ScNi₂P₂ (space group P3̄m1, no. 164) by PET-OMat-S (machine-learned potential) (remark: without LO-TO splitting) -> maximum zone-center phonon frequency (no LO-TO splitting) 373 1/cm